First-principles data

Task: estimate the DFT-LDA result for CuBiO2 (space group P63/mmc) (remark: doubtful: the gap is so narrow that the bands may be inverted).
Answer: effective mass of electrons 0.39 mₑ

Task: estimate the DFT (PBEsol) result for YNiSb (space group F-43m) (+1.6% biaxial strain in the (001) plane, other dimensions held) (remark: doubtful: the gap is so narrow that the bands may be inverted).
Answer: effective mass of electrons 0.80 mₑ

Q: What does r2SCAN meta-GGA give for K2CdSiTe4 (space group Fmm2)?
A: The effective mass of electrons is 0.57 mₑ.

Task: estimate the r2SCAN+D3(BJ) result for MgAg2HfSe4 (space group I-4).
Answer: effective mass of electrons 0.66 mₑ

Task: estimate the vdW-DF result for KAuCdS2 (space group P2/c) (+1% uniaxial strain along [100], other dimensions held).
Answer: effective mass of electrons 0.45 mₑ

Task: estimate the GLLB-SC result for demicheleite-(Br) (bismuth sulfobromide) (space group Pnma) (+2.4% biaxial strain in the (010) plane).
Answer: effective mass of electrons 0.48 mₑ

Task: estimate the DFT (PBEsol) result for SnSiO3 (space group R3m).
Answer: effective mass of electrons 0.32 mₑ

Task: estimate the rVV10 result for Pb4H8N2S2 (space group C2/c).
Answer: effective mass of electrons 0.64 mₑ